Simulation summary

According to DFT (PBEsol), the band of the Si-O stretch of O bonded to Hf and Si (mixed with the Hf-O stretch of O bonded to Hf and Si; one mode per cell) at the reacting site after the step O-HfCl3* + H2Se → O-HfCl2(SeH)* + HCl (earlier: HfCl4 binds at O-H and loses Cl as HCl) on α-cristobalite SiO2(101) with 4.9 single silanols per nm² (1.6 nm² cell) (remark: the product may have lower forms) has a ⟨d⟩ of the stretching bonds of 1.627 angstrom.
At the LAK on r2SCAN geometries level, an O atom (bonded to 1 Ga and 3 Zn; 3.43 Å from the defect) at interstitial H (charge -1; as a hydroxyl; nearest metals Zn at 2.4 Å, Ga at 2.4 Å, Zn at 2.5 Å, Zn at 2.7 Å and Zn at 2.7 Å) in amorphous Ga-Zn oxide (Ga:Zn = 1:5) (remark: such values missed their lab check; a learned potential made the glass; metals trap two of the electrons, and in HSE06 such forms are almost never as stable as charge +1; includes a lasting rearrangement of the glass) shows a ¹⁷O quadrupole coupling constant (C_Q) of 2.63 MHz.